Calculated properties

| Compound | Space group | Functional | Result |
|---|---|---|---|
| HfTi4VN6 | P3m1 | GGA-PBEsol | formation energy from the elements -1.77 eV atom⁻¹ |
| BaHOAt | C2/m | GGA-PBEsol | Hill shear modulus 4.28 GPa; VRH Young's modulus 11.96 GPa; maximum phonon frequency at Γ (simulation cell) 3618 cm-1; Poisson's ratio (Hill) 0.396; polycrystalline longitudinal sound velocity 2.134 km/s; transverse sound velocity vt of the polycrystalline aggregate 0.886 km/s |
| Tl2GeCl5Br | I4mm | HSE06 hybrid DFT | theoretical electronic band gap 2.95 eV |
| La3Zn2 | Immm | r2SCAN meta-GGA | mean atomic volume 28.2 Å^3/atom |
| SrScGa | P4/nmm | HSEsol | maximum phonon frequency at Γ (simulation cell) 257.9 cm-1 |
| Sn7C | Pmm2 | DFT-LDA | mean atomic volume 27.6 Å^3/atom |
| ZrNbVN3 | Cm | GGA-PBEsol | intrinsic resistivity at 300 K 35.6 uOhm cm |
| Mg2ScAg | F-43m | rev-vdW-DF2 | formation energy from the elements -0.13 eV atom⁻¹ |